{"compound": "MgZr6Sn", "space_group": "P-6m2", "system": "dilute Ru dopant", "method": "GGA-PBEsol", "solution enthalpy ΔH_sol of ruthenium [eV]": 0.51, "Ru dissolution enthalpy under solute-saturated conditions [eV]": 1.79, "Ru impurity relaxation volume Ω_rel [Å3]": -11.2}